formula & symmetry & system & method & remark & result & experiment \\
\hline
SnAg2BeTe4(100) surface & I-42m & 15.1 Å thick film & HSE06 & doubtful: it includes the strain energy of another functional's geometry & E_surf 0.4 J m-2 & - \\
Ge6S3Se2Te & Cm & Al substituting for Ge (next to 4 S, 1 Se and 1 Te), 8.33% Al & LDA & - & calculated ε(lowest unoccupied) − ε(highest occupied) 0.000 eV & - \\
Ru3Ir2Cu2Al3 & P-1 & neutral Ru-on-Ir antisite, 30-atom cell & HSE06 & - & average DOS within approximately ±0.4 eV of the Fermi level 0.634 states/eV per atom & - \\
Pd3CuSe6 & R3 & C substituting for Se (site 1 of 2), 1 in 24 & r2SCAN & - & cell parameter a 6.382 Å; c-axis length 16.63 Å; average bond length at the dopant site (4 nearest neighbors) 2.048 Å; volumetric strain based on volume per atom -2.044 % & - \\
InB4Sb5 & Cm & Ge substituting for B (site 2 of 2), 1 in 12 & optB88-vdW & - & average DOS within approximately ±0.4 eV of the Fermi level 0.154 states/eV per atom & - \\
GaAg2PdF6(110) surface & P-1 & 6.5 Å thick film & r2SCAN+SOC & - & calculated VBM–CBM gap 0.0 eV & - \\
Mo2NbTa & Cmm2 & - & r2SCAN+SOC & - & average DOS within approximately ±0.2 eV of the Fermi level 0.680 states/eV per atom; average band velocity magnitude at EF 5.843 10⁵ m/s & - \\
MoGe2 & P6222 & - & r2SCAN & - & volumetric mass density 8.876 g/cm3; mean nearest-neighbour distance 2.647 Å; cell parameter a 4.807 Å; c-axis length 6.764 Å; mean Ge–neighbor distance (10 nearest neighbors) 2.724 Å & MoGe2 (β, MoSi2 type, I4/mmm): density 8.91 g/cm³ (X-ray) \\